Calculated properties

r2SCAN meta-GGA run on Tl3Pu2TiS6 (space group C2/m) finished: Pu spin moment magnitude (with SOC) = 4.54 μ_B, Ti spin moment magnitude (with SOC) = 0.80 μ_B, net spin magnetisation including spin-orbit coupling = 10.68 μB per formula unit
r2SCAN+rVV10 run on KTl2OsBr8 (space group P2/m) finished: Os spin moment magnitude (with SOC) = 1.14 μ_B
r2SCAN meta-GGA run on O12Pt3PuRb2 (space group R-3m) finished: Pt spin moment magnitude (with SOC) = 0.25 μ_B, Pu spin moment magnitude (with SOC) = 1.14 μ_B, net spin magnetisation including spin-orbit coupling = 1.58 μB per formula unit
r2SCAN+rVV10 run on CoIn2Te4 (space group I-42m) finished: Co spin moment magnitude (with SOC) = 2.30 μ_B
r2SCAN+rVV10 run on CrCs2Te4Zn2 (space group C2/m) finished: Cr spin moment magnitude (with SOC) = 3.78 μ_B
r2SCAN+rVV10 run on Cl4Fr2O2Pu (space group C2/m) finished: Pu spin moment magnitude (with SOC) = 1.51 μ_B, net spin magnetisation including spin-orbit coupling = 1.88 μB per formula unit
r2SCAN meta-GGA run on PaS8Zr4 (space group R-3m) finished: Pa spin moment magnitude (with SOC) = 0.17 μ_B, net spin magnetisation including spin-orbit coupling = 0.36 μB per formula unit
r2SCAN meta-GGA run on HfMn3Ta2 (space group P4/mmm) finished: Mn spin moment magnitude (with SOC) = 0.30 μ_B, net spin magnetisation including spin-orbit coupling = 0.45 μB per formula unit
r2SCAN+rVV10 run on Pb2CuO2BrCl (space group Cm) finished: Cu spin moment magnitude (with SOC) = 0.59 μ_B
r2SCAN meta-GGA run on Co2H6HfTh (space group R-3m) finished: Co spin moment magnitude (with SOC) = 1.06 μ_B, net spin magnetisation including spin-orbit coupling = 2.00 μB per formula unit
r2SCAN+U run on F6PbPu (space group R-3m) finished: Pu spin moment magnitude (with SOC) = 3.35 μ_B, net spin magnetisation including spin-orbit coupling = 3.84 μB per formula unit
r2SCAN meta-GGA run on Mg2Co5PtB2 (space group P4/mbm) finished: Pt spin moment magnitude (with SOC) = 0.46 μ_B, net spin magnetisation including spin-orbit coupling = 4.11 μB per formula unit
r2SCAN meta-GGA run on MoPt12Al3 (space group P4/mmm) finished: Mo spin moment magnitude (with SOC) = 0.54 μ_B, net spin magnetisation including spin-orbit coupling = 0.57 μB per formula unit
r2SCAN meta-GGA run on TiFeCuSn (space group F-43m) finished: Fe spin moment magnitude (with SOC) = 2.14 μ_B
r2SCAN+rVV10 run on Br8Cu2HfTl (space group P-1) finished: Cu spin moment magnitude (with SOC) = 0.28 μ_B
r2SCAN meta-GGA run on Cs2IrO6Sr (space group Fm-3m) finished: Ir spin moment magnitude (with SOC) = 0.25 μ_B, net spin magnetisation including spin-orbit coupling = 0.69 μB per formula unit